Formula & Case & Theory & Remark & Result \\
\hline
gaseous SbH(NHMe)2 & name: hydridobis(methylamido)antimony & G0W0@ωB97X-D3(BJ)//ωB97X-D3(BJ) & not checked against measurements & binding energy of occupied level 8 (counted from the highest, with levels of like energy grouped) 14.3 eV; binding energy of occupied level 9 (counted from the highest, with levels of like energy grouped) 14.9 eV; binding energy of occupied level 10 (counted from the highest, with levels of like energy grouped) 15.7 eV; binding energy of occupied level 11 (counted from the highest, with levels of like energy grouped) 18.2 eV; binding energy of occupied level 12 (counted from the highest, with levels of like energy grouped) 21.3 eV; binding energy of occupied level 13 (counted from the highest, with levels of like energy grouped) 21.7 eV \\
gaseous GaCl2(dmp) & name: dichloro(3-dimethylaminopropyl)gallium & G0W0@ωB97X-D3(BJ)//ωB97X-D3(BJ) & not checked against measurements & binding energy of occupied level 8 (counted from the highest, with levels of like energy grouped) 12.8 eV; binding energy of occupied level 9 (counted from the highest, with levels of like energy grouped) 13.6 eV; binding energy of occupied level 10 (counted from the highest, with levels of like energy grouped) 14.1 eV; binding energy of occupied level 11 (counted from the highest, with levels of like energy grouped) 14.4 eV; binding energy of occupied level 12 (counted from the highest, with levels of like energy grouped) 15.1 eV; binding energy of occupied level 13 (counted from the highest, with levels of like energy grouped) 15.8 eV \\
gaseous InH2(OiPr) & name: dihydrido(isopropoxo)indium & G0W0@ωB97X-D3(BJ)//ωB97X-D3(BJ) & not checked against measurements & binding energy of occupied level 8 (counted from the highest, with levels of like energy grouped) 14.1 eV; binding energy of occupied level 9 (counted from the highest, with levels of like energy grouped) 14.5 eV; binding energy of occupied level 10 (counted from the highest, with levels of like energy grouped) 15.1 eV; binding energy of occupied level 11 (counted from the highest, with levels of like energy grouped) 16.3 eV; binding energy of occupied level 12 (counted from the highest, with levels of like energy grouped) 18.8 eV; binding energy of occupied level 13 (counted from the highest, with levels of like energy grouped) 22.2 eV \\
gaseous InCl2(OEt) & name: dichloro(ethoxo)indium & G0W0@ωB97X-D3(BJ)//ωB97X-D3(BJ) & not checked against measurements & binding energy of occupied level 8 (counted from the highest, with levels of like energy grouped) 14.2 eV; binding energy of occupied level 9 (counted from the highest, with levels of like energy grouped) 15.1 eV; binding energy of occupied level 10 (counted from the highest, with levels of like energy grouped) 15.8 eV; binding energy of occupied level 11 (counted from the highest, with levels of like energy grouped) 16.7 eV; binding energy of occupied level 12 (counted from the highest, with levels of like energy grouped) 20.5 eV; binding energy of occupied level 13 (counted from the highest, with levels of like energy grouped) 24.1 eV \\
gaseous In(O)Me & name: methyloxoindium & G0W0@ωB97X-D3(BJ)//ωB97X-D3(BJ) & not checked against measurements & binding energy of occupied level 8 (counted from the highest, with levels of like energy grouped) 27.1 eV \\
gaseous CI2 & name: diiodomethylene & G0W0@ωB97X-D3(BJ)//ωB97X-D3(BJ) & not checked against measurements & binding energy of occupied level 8 (counted from the highest, with levels of like energy grouped) 21.7 eV; binding energy of occupied level 9 (counted from the highest, with levels of like energy grouped) 23.9 eV \\
gaseous GeF(OH)3 & name: fluorotrihydroxygermane & G0W0@ωB97X-D3(BJ)//ωB97X-D3(BJ) & not checked against measurements & binding energy of occupied level 8 (counted from the highest, with levels of like energy grouped) 20.3 eV; binding energy of occupied level 9 (counted from the highest, with levels of like energy grouped) 31.7 eV; binding energy of occupied level 10 (counted from the highest, with levels of like energy grouped) 32.4 eV; binding energy of occupied level 11 (counted from the highest, with levels of like energy grouped) 36.5 eV \\
gaseous AlMe2(OPh) & name: dimethyl(phenoxo)aluminium & G0W0@ωB97X-D3(BJ)//ωB97X-D3(BJ) & not checked against measurements & binding energy of occupied level 8 (counted from the highest, with levels of like energy grouped) 12.8 eV; binding energy of occupied level 9 (counted from the highest, with levels of like energy grouped) 13.8 eV; binding energy of occupied level 10 (counted from the highest, with levels of like energy grouped) 14.1 eV; binding energy of occupied level 11 (counted from the highest, with levels of like energy grouped) 14.1 eV; binding energy of occupied level 12 (counted from the highest, with levels of like energy grouped) 14.3 eV; binding energy of occupied level 13 (counted from the highest, with levels of like energy grouped) 14.9 eV \\